Calculated properties

We ran r²SCAN on Ge3 La2 Pd1 in Fmmm and found that its Vzz at the Pd nucleus is 8.33 ×10²¹ V/m², its quadrupole asymmetry parameter for palladium is 0.03, its Pd quadrupolar coupling magnitude is 133 MHz and its highest nuclear quadrupole resonance frequency of palladium is 39.9 MHz.